According to WC, Hg3SbI3 in Pm, No. 6 has a harmonic mean of the directional hole effective masses of 0.068 mₑ.
At the DFT-r2SCAN level, anosovite-type tantalum(V) nitride (-1.5% uniaxial strain along [001]) (remark: doubtful) shows a harmonic mean of the directional hole effective masses of 0.561 mₑ.
According to r2SCAN+D3(BJ), In7GaSe4S4 in P3m1, No. 156 (+1.5% uniaxial strain along [0001], other dimensions held) has a harmonic mean of the directional hole effective masses of 0.377 mₑ, an elastic strain energy of 0.521 meV/atom and an axial stress under uniaxial loading (tensile positive) of 0.462 GPa.
According to DFT (LDA), C9H5F3MoO3 in P1, No. 1 (at 2 GPa) (remark: doubtful) has a harmonic mean of the directional hole effective masses of 7.414 mₑ.
According to DFT (LDA), spinel zinc gallate in Fd-3m, No. 227 (-0.8% uniaxial strain along [001]) (remark: doubtful) has a harmonic mean of the directional hole effective masses of 1.617 mₑ.
According to HLE16, SrTiIrGa in F-43m, No. 216 has a harmonic mean of the directional hole effective masses of 0.404 mₑ.
According to DFT-r2SCAN, RbCdCl2Br in P4/mmm, No. 123 (+2% uniaxial strain along [001]) (remark: doubtful) has a harmonic mean of the directional hole effective masses of 0.605 mₑ.
According to HISS, C5FeO5 in C2/c, No. 15 (+1% biaxial strain in the (001) plane) (remark: doubtful) has a harmonic mean of the directional hole effective masses of 7.021 mₑ.
At the vdW-DF-C09 level, AlB3P3As in Cm, No. 8 shows a harmonic mean of the directional hole effective masses of 0.345 mₑ.
At the DFT-PBEsol level, tin niobate in C2/c, No. 15 (-2.4% uniaxial strain along [100]) shows a harmonic mean of the directional hole effective masses of 0.812 mₑ, an elastic strain energy of 3.335 meV/atom and an axial stress under uniaxial loading (tensile positive) of -3.158 GPa.
At the DFT-PBEsol level, RbVN2 in Fd-3m, No. 227 (remark: doubtful) shows a harmonic mean of the directional hole effective masses of 0.252 mₑ.
According to TASK, KBaHgSb in P-43m has a harmonic mean of the directional hole effective masses of 0.387 mₑ.
At the optB86b-vdW level, C20H28Br2O4 in P21/c, No. 14 (remark: doubtful) shows a harmonic mean of the directional hole effective masses of 4.746 mₑ.
According to DFT (LDA), Mg2YSbO6 in R3, No. 146 (on the lattice of Mg2YBiO6) (remark: doubtful) has a harmonic mean of the directional hole effective masses of 3.147 mₑ.
At the SOGGA level, C10F22 in P-1 (remark: doubtful) shows a harmonic mean of the directional hole effective masses of 4.638 mₑ.
According to GAM, Au2SiO3 in P21/m has a harmonic mean of the directional hole effective masses of 1.485 mₑ.
According to DFT-r2SCAN, YIn3B4O12 in R32, No. 155 (at 16 GPa) (remark: doubtful) has a harmonic mean of the directional hole effective masses of 2.290 mₑ.
At the rSCAN level, h-BN in P63/mmc (-1.2% uniaxial strain along [1-100]) (remark: doubtful) shows a harmonic mean of the directional hole effective masses of 1.018 mₑ.
According to DFT-r2SCAN, Ga2AlB2P5 in R3m, No. 160 has a harmonic mean of the directional hole effective masses of 0.315 mₑ.
At the r2SCAN+rVV10 level, krypton in P63/mmc, No. 194 (at 8 GPa) shows a harmonic mean of the directional hole effective masses of 1.056 mₑ.
At the mBJ level, Ga2AlP3 in Cm, No. 8 shows a harmonic mean of the directional hole effective masses of 0.390 mₑ.
According to DFT-r2SCAN, Sr2Al2Se5 in Ima2, No. 46 (remark: doubtful) has a harmonic mean of the directional hole effective masses of 0.571 mₑ.
According to DFT-PBEsol, KNbO3 in P4mm (-2% biaxial strain in the (110) plane) (remark: doubtful) has a harmonic mean of the directional hole effective masses of 1.430 mₑ.
According to WC, HfZrPdS6 in P1, No. 1 (+2% biaxial strain in the (010) plane) has a harmonic mean of the directional hole effective masses of 0.658 mₑ.
According to TASK, C4H21NO6 in P21/m (remark: doubtful) has a harmonic mean of the directional hole effective masses of 6.288 mₑ.
At the DFT-r2SCAN level, Pb4SSeTe2 in Imma, No. 74 (+4.5% shear strain between [010] and [001]) shows a harmonic mean of the directional hole effective masses of 0.134 mₑ, an elastic strain energy of 3.376 meV/atom and a shearing stress of 0.766 GPa.
At the SOGGA level, Li2CdGeSe3Te in Cm, No. 8 (remark: doubtful) shows a harmonic mean of the directional hole effective masses of 0.385 mₑ.
At the vdW-DF-C09 level, strontium orthoplumbate in I4/mmm, No. 139 shows a harmonic mean of the directional hole effective masses of 1.454 mₑ, a G_Hill of 54.20 GPa, a Young's modulus (Voigt–Reuss–Hill average) of 138.0 GPa, an elastic stiffness coefficient c11 of 194.4 GPa and an elastic stiffness coefficient c12 of 32.21 GPa.
According to DFT-r2SCAN, Mg2HfZrN4 in P2/m, No. 10 has a harmonic mean of the directional hole effective masses of 0.482 mₑ.
At the r2SCAN+D3(BJ) level, Ga2BPAs2 in Imm2, No. 44 (+1% biaxial strain in the (001) plane) shows a harmonic mean of the directional hole effective masses of 0.191 mₑ, an elastic strain energy of 1.959 meV/atom and a mean in-plane stress (negative in compression) of 1.698 GPa.
At the r2SCAN+SOC level, RbKPb2P2 in P3m1 shows a harmonic mean of the directional hole effective masses of 0.366 mₑ.
According to DFT (LDA), beta-beryllium oxide (+2% biaxial strain in the (100) plane) has a harmonic mean of the directional hole effective masses of 2.444 mₑ.